We ran transition-state theory on HSE06-D3(BJ)//r2SCAN+rVV10 on the reaction SiMe3(NMe2) → SiMe3* + NMe2* (with further changes of bonds; SiMe3(NMe2) = (dimethylamino)trimethylsilane) on hydroxylated (-111) surface of monoclinic HfO2 with terminal and bridging OH coverages of 2.3 and 2.3 nm⁻², respectively (10 Pa gas pressure, 1.31 nm² cell) (remark: r2SCAN+rVV10 missed its lab check on sticking probabilities; a lower path may exist; other bonds change too; with estimated vibrations) and found that its log₁₀ of the net reaction rate per surface site (s⁻¹) at 150 °C, side reactions ignored is -3.7, its log₁₀ of the net reaction rate per surface site (s⁻¹) at 250 °C, side reactions ignored is -3.5, its log₁₀ of the net reaction rate per surface site (s⁻¹) at 350 °C, side reactions ignored is -3.5 and its log₁₀ of the net reaction rate per surface site (s⁻¹) at 450 °C, side reactions ignored is -3.4.
When an O atom (bonded to 3 Ga; 2.84 Å from the defect) at an O vacancy holding one H (charge -1; as H on metal; the missing O was bonded to 2 In and 1 Ga; nearest metals Ga at 1.5 Å, In at 2.0 Å, In at 2.4 Å, Ga at 3.0 Å and Ga at 3.4 Å) in amorphous In-Ga oxide (In:Ga = 1:2) is calculated with r²SCAN (remark: not checked against measurements; a learned potential made the glass; metals trap two of the electrons, and in HSE06 such forms are almost never as stable as charge +1; without the cell's charged background, about 0.2 eV higher per unit of positive charge; with the core hole its sign may differ), the initial-state oxygen 1s core-electron binding energy minus its mean value in the film without defects is 0.68 eV and the defect-induced initial-state shift in the O 1s binding energy of the same atom is 0.07 eV.
We ran rev-vdW-DF2//r2SCAN+rVV10 on the reaction Ru(tmm)(CO)3 → Ru(tmm)(CO)2* + CO* (Ru(tmm)(CO)3 = tricarbonyl(trimethylenemethane)ruthenium) at a full inhibitor layer of trimethoxy(propyl)silane (bound by Si(nPr)(OMe)3 → SiC5H13O2* + CH2O* + ½ H2; 2.0 per nm²), less one molecule per cell, on Mo (110), bare (A = 1.54 nm² per cell) (remark: not checked against measurements; the inhibitors move aside, over an unknown barrier) and found that its energy of the transition state with respect to the separated reactants is -4.24 eV, its E_a from the adsorbed state is 0.63 eV, its E_TS(inhibited) − E_TS(uninhibited), each at its best site is 0.51 eV and its ΔE_rxn (separated reactants → adsorbed products) is -4.25 eV.
We ran ωB97X-D3(BJ) on gaseous Sn(O)H (name: hydridooxotin) and found that its Sn–O interatomic distance is 1.939 Å, its Sn–H interatomic distance is 1.767 Å and its H–Sn–O angle is 92 degrees.